Computed values

r2SCAN+rVV10 gives BaYBr₄ in C2/c, no. 15 a wavelength (dip in reflectance) of 560 nm and a reflectance (dip in reflectance) of 8 %.
r2SCAN meta-GGA gives BaVO₂(SeO₃)F in Pbca, no. 61 a quadrupole coupling size (V) of 8.59 MHz, a highest NQR line (V) of 1.76 MHz, a field gradient Vzz (Se) of -37.6 ×10²¹ V/m², a field gradient's asymmetry (Se) of 0.33, a field gradient Vzz (F) of 5.45 ×10²¹ V/m² and a field gradient's asymmetry (F) of 0.19.